Si(001)-(2×1):H at an in-plane strain of +1.5%, reaction H(g) + H* → H2(g) (abstraction by a radical) at a surface Si atom, surface cell area 2.44 nm² | r2SCAN+rVV10 (remark: not checked against measurements) | reaction energy (from the separated reactants to the separated products): -1.18 eV | reaction energy (from the separated reactants to the adsorbed products, before desorption): -1.20 eV | desorption energy of the gaseous product: 0.02 eV
SiH3I* dissociation into SiH2I* and H* on the Si-terminated C49-TiSi2(021) surface (a < c < b) | optB88-vdW//rev-vdW-DF2 (remark: not checked against measurements) | reaction energy (each species adsorbed separately): -1.08 eV
reaction Rh(Me-amd)(CO)* → Rh(Me-amd)* + CO* on Al/Rh-terminated RhAl(110), Me-amd: N,N'-dimethylacetamidinate | RPBE//rev-vdW-DF2 (remark: this method puts whole depositions too far uphill) | reaction energy (each species adsorbed separately): 0.46 eV
Cl-covered Mo(110) (0.9 Cl atoms per nm² on the terrace), etch step *MoCl2 + *Cl → MoCl3(g) (the Mo is an adatom, and takes Cl from the terrace), surface unit cell of 1.12 nm² | RPBE//r2SCAN+rVV10 (remark: not checked against measurements) | reaction energy (to the adsorbed product in its lowest form found): 0.59 eV
SiOCH model surface of methylated a-SiO2 (2.8 Si-CH3/nm², 1.4 OH/nm²), reaction O-H* + Hf(NMe2)4 → O-Hf(NMe2)3* + HNMe2 (Hf(NMe2)4 = tetrakis(dimethylamido)hafnium) at a full inhibitor layer of (dimethylamino)trimethylsilane (bound by SiMe3(NMe2) + H* → SiC3H9* + C2H7N; 0.7 per nm²), 1.45 nm² surface unit cell | HSE06-D3(BJ)//r2SCAN+rVV10 (remark: not checked against measurements; one patch of a glass that a learned potential made; the slab may have a lower form) | reaction energy (from the separated reactants to the adsorbed products): -1.59 eV | reaction energy (from the separated reactants to the separated products): -1.06 eV
decomposition of adsorbed BHOC(CF3)(CHC(CF3)(O)) to adsorbed hfac and BH on Rh(111), hfac: hexafluoroacetylacetonate | rev-vdW-DF2 (remark: not checked against measurements) | reaction energy (each species adsorbed separately): 0.69 eV
the reaction H2O* → OH* + H* on Al-terminated θ-CuAl2(001) | optB88-vdW//rev-vdW-DF2 (remark: not checked against measurements) | reaction energy (each species adsorbed separately): -1.11 eV
reaction CH3C(CH2)C(CH2)(CH3)O* → dmbd* + O* on Ru(10-11), dmbd: 2,3-dimethylbutadiene | r2SCAN+rVV10//rev-vdW-DF2 (remark: not checked against measurements) | reaction energy (each species adsorbed separately): -1.19 eV
Cl-covered Nb(110) (0.8 Cl atoms per nm² on the terrace), etch step *NbCl3 + *Cl → NbCl4(g) (the Nb is an adatom, and takes Cl from the terrace), surface unit cell of 1.23 nm² | RPBE//r2SCAN+rVV10 (remark: not checked against measurements) | reaction energy (to the adsorbed products, before desorption): 0.33 eV | reaction energy (to the adsorbed product in its lowest form found): 0.21 eV
the reaction Ti(NH3)Cl4* → Ti(HCl)(NH2)Cl3* on N/Ti-terminated TiN(100) | rev-vdW-DF2 (remark: this method puts whole depositions too far uphill) | reaction energy (each species adsorbed separately): 1.38 eV
(CH3)3CNH2* → CH3C(CH2)(CH3)NH2* + H* on the Mo/N-terminated β-Mo2N(001) surface | rev-vdW-DF2 (remark: not checked against measurements) | reaction energy (each species adsorbed separately): -0.20 eV
OH-terminated amorphous Ta2O5 (4.7 OH nm⁻²), reaction O-H* + MoO2Cl2 → O-MoOCl2(OH)* at a full inhibitor layer of aniline (bound by aniline + OH* → C6H6N* + H2O; 3.9 per nm²), less one molecule per cell,, 1.27 nm² surface unit cell | optB88-vdW//r2SCAN+rVV10 (remark: not checked against measurements; one patch of a glass that a learned potential made; the slab has a lower form) | reaction energy (from the separated reactants to the adsorbed products): -0.83 eV
CH2N* ⟶ HCN* + H* at the Si-terminated (011) facet of RhSi (MnP structure type, lattice constants b < a < c) | RPBE//rev-vdW-DF2 (remark: not checked against measurements) | reaction energy (each species adsorbed separately): 0.48 eV
CH3CO* fragmentation step giving CH3* + CO* on an Ni(111) slab | RPBE//rev-vdW-DF2 (remark: not checked against measurements) | reaction energy (each species adsorbed separately): -0.62 eV
(CH3)2NNH2(ads) → CH3N(CH2)NH2(ads) + H(ads) on the Cu(111) surface | RPBE//rev-vdW-DF2 (remark: not checked against measurements) | reaction energy (each species adsorbed separately): 0.77 eV
elementary step CO_ads → C_ads + O_ads at the Al-terminated Al3Ti(110) surface | optB88-vdW//rev-vdW-DF2 (remark: not checked against measurements) | reaction energy (each species adsorbed separately): -1.39 eV